DFT results

Ga3SiSn4Bi4 (space group Cm) | HSE06 | heat of formation 0.2 eV per atom
TaSnSe2 (space group P63/mmc) | r2SCAN | heat of formation -0.7 eV per atom
PtCo2CuRuAl5 (space group Cm) | r2SCAN | heat of formation -0.5 eV per atom
Co2NiPt7Cu6 (space group P1) | r2SCAN | heat of formation -0.1 eV per atom
Au13Cu2 (space group P-1) | PBEsol | heat of formation 0.0 eV per atom
Ca2La3Ir2 (space group C2/m) | SevenNet-0 (machine-learned potential) | heat of formation -0.5 eV per atom
ScSeS (space group P21) | PBEsol | heat of formation -1.5 eV per atom
Zr2Ti2Nb2Ni9 (space group P1) | BEEF-vdW (remark: doubtful: it includes the strain energy of another functional's geometry) | heat of formation -0.2 eV per atom
La3Pd2Pt2Ga4 (space group Immm) | optB88-vdW (remark: doubtful: it includes the strain energy of another functional's geometry) | heat of formation -0.9 eV per atom
W2Mo3S10 (space group Cm), 2D sheet, 1 ML | r2SCAN+D3(BJ) | heat of formation -1.0 eV per atom
Sr3CoC3P3 (space group P63/m) | r2SCAN+rVV10 | heat of formation -0.3 eV per atom
TiSnS3Se (space group Cm), 2D sheet, 1 ML | r2SCAN (remark: doubtful: it includes the strain energy of another functional's geometry) | heat of formation -0.9 eV per atom
HfSiC2 (space group Pmc21) | OFR2 (remark: doubtful: it includes the strain energy of another functional's geometry) | heat of formation -0.2 eV per atom
Ti3CrCuTe8 (space group R3m) | r2SCAN | heat of formation -0.7 eV per atom
Ti3Ni3GeSi2 (space group P-62m) | HSE06 (remark: doubtful: it includes the strain energy of another functional's geometry) | heat of formation -0.8 eV per atom
MgSc3Ir2 (space group P4/mmm) | r2SCAN+SOC (remark: doubtful: it includes the strain energy of another functional's geometry) | heat of formation -0.8 eV per atom
HfSbSe4 (space group C2/m), sheet, 1 layer | optB88-vdW | heat of formation -0.7 eV per atom
HfTa5Ag2 (space group P-4m2) | PBEsol | heat of formation 0.2 eV per atom
Pt4Ag5 (space group I4/mmm) | r2SCAN | heat of formation 0.0 eV per atom
SrLa2ZrO6 (space group R3) | SevenNet-l3i5 (machine-learned potential) | heat of formation -3.3 eV per atom
TiFeCoGa (space group F-43m) | mBEEF (remark: doubtful: it includes the strain energy of another functional's geometry) | heat of formation -0.5 eV per atom
Ge3ZnO4 (space group Pm) | LDA | heat of formation -1.4 eV per atom
Ni5As2 (space group Ibam) | r2SCAN+rVV10 | heat of formation -0.2 eV per atom; vs measured: Ni5As2 (P63cm): formation enthalpy -0.37178 eV/atom (single crystal, 298.15 K)
Mg2CdSe3 (space group Cc) | r2SCAN | heat of formation -1.2 eV per atom
Al5As3Sb2 (space group R3m) | r2SCAN+SOC (remark: doubtful: it includes the strain energy of another functional's geometry) | heat of formation -0.4 eV per atom
ruthenium monosulfide (space group P4/nmm) | HSE06+D3(BJ) (remark: doubtful: it includes the strain energy of another functional's geometry) | heat of formation -0.5 eV per atom
Pd2GeO6 (space group C2/m) | r2SCAN+D3(BJ) | heat of formation -0.9 eV per atom
Mg4RhNi (space group I422) | PBEsol | heat of formation -0.2 eV per atom
Ba2CdP2 (space group Ibam) | PBEsol+D3(BJ) (remark: doubtful: it includes the strain energy of another functional's geometry) | heat of formation -0.9 eV per atom
scheelite-type YVO4 (space group I41/a) | r2SCAN+rVV10 | heat of formation -3.3 eV per atom
K4In3GaS8 (space group P1) | PBEsol | heat of formation -1.0 eV per atom
Pb3ZnSTe3 (space group Amm2) | GAM (remark: doubtful: it relaxed to a cell whose proportions differ from the given one's by over 8%) | heat of formation -0.3 eV per atom